Simulation summary

## MnB2TiO6 (space group R-3, No. 148), neutral H interstitial defect, vs. pure elements, 40 atoms/cell
HSE results
remark: doubtful: it includes the strain energy of another functional's geometry
defect formation energy: 1.01 eV

## GeSiCSn (space group Pm, No. 6), neutral Ge-site vacancy (next to 3 Si and 1 Sn), vs. pure elements, 32 atoms/cell
r²SCAN results
defect formation energy: 1.84 eV

## Cs2Cu2SSe (space group Amm2, No. 38), neutral S-site vacancy, vs. pure elements, 36 atoms/cell
r²SCAN results
defect formation energy: 3.82 eV

## Na2HOBr (space group P21/m), neutral Li interstitial, 30-atom cell, from the pure elements
r²SCAN results
defect formation energy: 1.55 eV

## NaTlCdTe2 (space group C2/m, No. 12), neutral Li interstitial defect, vs. pure elements, 30 atoms/cell
r2SCAN+SOC results
remark: doubtful: it includes the strain energy of another functional's geometry
defect formation energy: -0.13 eV

## Zr3AlS (space group Cmcm, No. 63), neutral antisite Al on the S sublattice, vs. pure elements, 30 atoms/cell
PET-MAD-S 1.6 (machine-learned potential) results
defect formation energy: 4.96 eV

## KAcSeTe (space group R3m), neutral Te vacancy, 28-atom cell, from the pure elements
GGA-PBEsol results
remark: doubtful
defect formation energy: 3.83 eV

## BaPdP (space group P-6m2, No. 187), neutral antisite Ba on the Pd sublattice, vs. pure elements, 24 atoms/cell
MACE-MPA-0 (machine-learned potential) results
defect formation energy: 2.51 eV

## Cu2ZnSnSeTe3 (space group Cm, No. 8), neutral Sn-site vacancy, vs. pure elements, 32 atoms/cell
mBEEF results
remark: doubtful: it includes the strain energy of another functional's geometry
defect formation energy: 2.41 eV

## LaAu4AgGa2 (space group R-3m, No. 166), neutral interstitial La, vs. pure elements, 32 atoms/cell
PET-OMat-S (machine-learned potential) results
defect formation energy: 0.87 eV

## BaZnAlSi2 (space group I-4m2), neutral Si vacancy, 25-atom cell, from the pure elements
optPBE-vdW results
remark: doubtful: it includes the strain energy of another functional's geometry
defect formation energy: 0.77 eV

## Ta2W3Mo2 (space group C2/m, No. 12), neutral W-site vacancy (8-fold site), vs. pure elements, 28 atoms/cell
GGA-PBEsol results
remark: doubtful
defect formation energy: 4.06 eV

## SrPdF6 (space group R-3, No. 148), neutral Pd-site vacancy, vs. pure elements, 32 atoms/cell
r2SCAN+rVV10 results
defect formation energy: 10.24 eV

## ZrNi4Cu (space group F-43m), neutral Ni-on-Cu antisite, 24-atom cell, from the pure elements
r2SCAN+rVV10 results
defect formation energy: 0.25 eV

## In6GaBi (space group P4/mmm, No. 123), neutral antisite Bi on the Ga sublattice, vs. pure elements, 32 atoms/cell
GGA-PBEsol results
remark: doubtful
defect formation energy: 0.25 eV

## ZnAl2Se3Te (space group P1, No. 1), neutral antisite Zn on the Se sublattice (site 3 of 3), vs. pure elements, 35 atoms/cell
GGA-PBEsol results
defect formation energy: 3.45 eV